Calculated properties

Formula	System	Theory	Remark	Initial-state O 1s binding-energy shift (relative to its element's mean in the defect-free film) [eV]	Initial-state O 1s binding-energy shift (relative to the same atom without the defect) [eV]
a-InGaZnO4 cooled at a rate of 270 × 10¹² K/s	O atom (bonded to 2 In, 1 Ga and 1 Zn; 2.96 Å from the defect) at interstitial H (charge -1; as H on metal; nearest metals Zn at 1.7 Å, In at 1.8 Å, Zn at 2.9 Å, Ga at 3.2 Å and In at 3.4 Å)	DFT-r2SCAN	not checked against measurements; a learned potential made the glass; usually not the lowest form at this charge; includes a lasting rearrangement of the glass; without the cell's charged background, about 0.2 eV higher per unit of positive charge; with the core hole its sign may differ	-0.02	0.22